| formula | space group | method | result |
|---|---|---|---|
| Ca2NiMnO6 | P312, #149 | r2SCAN+U | calculated minimum direct band gap 2.01 eV |
| C16H12Cd3N2O16 | P-1, #2 | r2SCAN+rVV10 shifted to the HSE06 gap | E_onset (direct absorption, α = 1/μm) 4.14 eV; calculated absorption edge offset above Eg 0.08 eV; E_onset (direct absorption, α = 10/μm) 4.79 eV; direct contribution to the absorption coefficient at 589 nm 0.00 per μm; maximum theoretical PV efficiency for a 0.5-micrometer-thick absorber (direct absorption only) 0.0 % |